Computed values

## CrOCl (space group Pmmn)
HSE06 results
calculated widest gap near the Fermi level: 3.280 eV
calculated gap between filled and empty levels: 3.280 eV
largest spin moment on one atom: 2.909 μB
measured: band gap = 2.8 eV

## W₂Se₃Te (space group P3m1, No. 156), neutral Se vacancy defect (Vac_Se) (site 3 of 3), 24-atom simulation cell
PBE0@PBE results
calculated widest gap near the Fermi level: 1.575 eV
calculated gap between filled and empty levels: 1.575 eV

## BiCl (bismuth monochloride) (space group C2/m, No. 12), neutral Bi vacancy defect (Vac_Bi) (5-fold site), 24-atom simulation cell
r2SCAN+D3(BJ) results
calculated widest gap near the Fermi level: 0.838 eV
calculated gap between filled and empty levels: 0.000 eV

## Mg₅ZnO₆ (space group Cmmm, No. 65)
HSEsol results
calculated widest gap near the Fermi level: 4.579 eV
calculated gap between filled and empty levels: 4.579 eV

## Ge₇Si₃ (space group Cm, No. 8)
PBEsol results
calculated widest gap near the Fermi level: 0.325 eV
calculated gap between filled and empty levels: 0.325 eV

## LaLuO2S (space group P3m1), under +1.5% of biaxial strain in the (0001) plane (on the ordered crystal's own axes)
HSEsol results
calculated widest gap near the Fermi level: 3.666 eV
calculated gap between filled and empty levels: 3.666 eV

## Mg2ZnO3 (space group Immm), under +1.5% of biaxial strain in the (001) plane ({110} on the underlying cubic axes)
RPBE results
calculated widest gap near the Fermi level: 2.883 eV
calculated gap between filled and empty levels: 2.883 eV

## YSi₂NbO₈ (space group I-4, No. 82), O-site N (N_O) (site 1 of 2), 1 of 16 replaced
AM05 results
calculated widest gap near the Fermi level: 1.417 eV
calculated gap between filled and empty levels: 0.733 eV